First-principles data

PtNi8(100) surface [I4/mmm], slab thickness = 11.2 Å by HSE06 (remark: doubtful: the cells may be in different spin or electronic states, so their differences needn't come from the stated change) => average DOS within approximately ±0.2 eV of the Fermi level 0.256 states/eV per atom, spin polarization ratio near the Fermi energy -19.51 %, largest local spin magnetic moment μ_spin 1.082 μ_B
TiAu2Al [P4/mmm], (110) surface, 4.3 Å film by MS0 (remark: doubtful) => average DOS within approximately ±0.2 eV of the Fermi level 0.632 states/eV per atom, spin polarization ratio near the Fermi energy -7.29 %
Ca2NiCu [R3m] by LDA => average DOS within approximately ±0.2 eV of the Fermi level 0.690 states/eV per atom
Mg2Pd4AuBi(11-20) surface [R-3m], slab thickness = 9.1 Å by HSE12s => average DOS within approximately ±0.2 eV of the Fermi level 0.314 states/eV per atom
AgCuNiSn(010) surface [P21/m], slab thickness = 8.6 Å by vdW-DF2 => average DOS within approximately ±0.2 eV of the Fermi level 0.448 states/eV per atom
CrRh8 [I4/mmm] by HSE06 => average DOS within approximately ±0.2 eV of the Fermi level 0.682 states/eV per atom
VMo2(001) surface [I4/mmm], slab thickness = 4.6 Å by LDA => average DOS within approximately ±0.2 eV of the Fermi level 2.238 states/eV per atom, largest local spin magnetic moment μ_spin 0.000 μ_B
NbPtPd4(100) surface [Cmmm], slab thickness = 7.8 Å by OFR2 => average DOS within approximately ±0.2 eV of the Fermi level 0.699 states/eV per atom
Ba3Pd2Ga2 [Immm], (100) surface, 6.5 Å film by PBEsol => average DOS within approximately ±0.2 eV of the Fermi level 0.829 states/eV per atom
Nb3MoRu2(100) surface [Cmmm], slab thickness = 8.9 Å by PBEsol => average DOS within approximately ±0.2 eV of the Fermi level 0.924 states/eV per atom
Cu11Al [P-62m], (10-10) surface, 7.6 Å film by BEEF-vdW (remark: doubtful) => average DOS within approximately ±0.2 eV of the Fermi level 0.386 states/eV per atom
MgTi5(11-20) surface [P-6m2], slab thickness = 7.3 Å by LDA => average DOS within approximately ±0.2 eV of the Fermi level 1.343 states/eV per atom
PdPtSb2 [P-3m1], (10-10) surface, 7.1 Å film by PBEsol => average DOS within approximately ±0.2 eV of the Fermi level 0.670 states/eV per atom
UNi2In [Fm-3m] by PBEsol => average DOS within approximately ±0.2 eV of the Fermi level 1.501 states/eV per atom, Fermi velocity averaged over the Fermi surface 1.888 10⁵ m/s
ZrCoGa [P-62m] by PBEsol => average DOS within approximately ±0.2 eV of the Fermi level 0.693 states/eV per atom
ScV2(110) surface [I4/mmm], slab thickness = 9.0 Å by HSE06 => average DOS within approximately ±0.2 eV of the Fermi level 0.401 states/eV per atom